| Compound | Symmetry | Case | Functional | Remark | Work function [eV] |
|---|---|---|---|---|---|
| In₂Pt₂Sr(110) surface | C2/m | 12.1 Å film | DFT-HSE06 | - | 4.09 |
| MnS₂ | - | v(S) (q = 0) defect in a sheet, 36-atom cell | DFT-r2SCAN | doubtful | 5.82 |
| Fe₄Pd₄Rh(110) surface | I4/mmm | 11.2 Å film | DFT-HSE06 | - | 4.23 |
| Rh3Pt | P63/mmc | (0001) surface, 6.6 Å film | DFT-r2SCAN | - | 5.37 |